First-principles data

compound  symmetry  system  theory  remark  result  observed
As1 Ba1 Be1 H1  P3m1  -  DSH  -  computed band gap 2.24 eV  -
Ra2YMoO6  Fm-3m  +1.5% biaxial strain in the (001) plane, other dimensions held  r²SCAN  without LO-TO splitting  highest phonon wavenumber at q = 0 (without LO–TO splitting) 720 cm⁻¹  -
Co1 Cu1 Ni1  Imm2  -  MACE-MPA-0 (machine-learned potential)  -  volume 11.3 Å³ per atom  -
Be2 Li1 Na1 Sb2  P-3m1  -  GGA-PBEsol  -  me* 0.35 m_0  -
Al1 Ga3 O8 Si1  Cm  -  r2SCAN+D3(BJ)-ATM  doubtful: it includes the strain energy of another functional's geometry  energy of mixing ΔE_mix (reference states: Al4SiO8 and Ga4SiO8, both in space group C2/m) -2.030 meV per atom  -
Cs1 Na2 S1 Sb1 Se3  Cm  -  r²SCAN  -  hole effective mass mh* harmonically averaged over directions 1.587 m_0; highest Gamma-point phonon wavenumber of the calculated cell 365.5 cm⁻¹; energy of mixing ΔE_mix (reference states: CsNa2SbSe4 and CsNa2SbS4, both in space group I-42m) 0.989 meV per atom  -
BaCd2C3N6  C2/m  -  GGA-PBEsol  -  volume 14.8 Å³ per atom  -
InSnSb  P3m1  -0.75% uniaxial strain along [0001]  GGA-PBEsol  -  DOS within ~0.2 eV of EF 0.406 states/eV per atom  -
Rh10SnPb  C2/m  -2% uniaxial strain along [100]  HSE06  -  computed band gap 0.00 eV  -
Au1 Cu1 Mg4  I422  -  HSE06  -  lowest q = 0 optical phonon frequency ν_opt (minus sign if imaginary) 104.7 cm⁻¹  -
Ga3 Pd2 Sc3 Si1  P-62m  -  r²SCAN  doubtful  DOS within ~0.2 eV of EF 0.326 states/eV per atom  -
Ti2Pt2S3Se5  Pm  +1.5% uniaxial strain along [001]  optB86b-vdW  -  DOS within ~0.4 eV of EF 0.304 states/eV per atom  -
La1 Mn2 P4 Ru2 Y1  C222  -  MACE-MPA-0 (machine-learned potential)  -  volume 15.7 Å³ per atom  -
Ge2Si3  Cm  -  HSE12s  -  computed band gap 1.00 eV  -
Cu1 Rh1 Ta2  P4/mmm  -  GGA-PBEsol  -  ρ0λ within the basal plane 5.897 10⁻¹⁶ Ω m²; ρλ along the c-axis 8.078 10⁻¹⁶ Ω m²  -
aluminum sulfide  Imm2  -  PBE0  -  computed direct band gap 3.778 eV  Al2S3 (α, P61): band gap 4.1 eV (300 K)
2H-niobium disulfide  P63/mmc  +2.4% (0001) biaxial strain  HSE06+D3(BJ)  -  volume 18.4 Å³ per atom  -
In3 Sc2 Y1  P4/mmm  -  r²SCAN  -  formation energy from the elements -0.55 eV/atom  -
Cd1 F2 H2 O2 Zn1  Pm  -  r²SCAN  -  me* 0.39 m_0  -
Ge1 Si11  Pmm2  -  GFN1-xTB (tight binding)  -  longitudinal sound velocity vl (polycrystalline) 7.770 km s⁻¹; speed of sound (shear waves, polycrystal) 4.376 km s⁻¹; Debye temperature (elastic) 515.9 K  -
Si5C3  I-42m  +3% uniaxial strain along [001]  GGA-PBEsol  -  volume 12.5 Å³ per atom  -
Heusler YPd2Sn  -  external pressure of 7.5 GPa  SOGGA  -  DOS within ~0.2 eV of EF 0.495 states/eV per atom; average Fermi velocity 4.975 10⁵ m/s  -
ordered Sn0.125Si0.875C  R3m  -  HSE06  -  computed band gap 1.40 eV  -
Ag3 Al2 Ga1 Li3 Sc3  Imm2  -  WC  doubtful: it includes the strain energy of another functional's geometry  energy of mixing ΔE_mix (reference states: LiScAgAl and LiScAgGa, both in space group F-43m) 0.152 meV per atom  -